Calculated properties

GaMe3 adsorbed on a free sheet of graphene, coverage 0.77 per nm², intact by r2SCAN+rVV10 -> min. nonbonded d(Ga···C), Ga in adsorbate, C in surface 3.21 Å